Compound; Space group; Method; net spin moment [μB per atom]
Hg3Co3B4O12; R3, #146; PBE+U; 0.14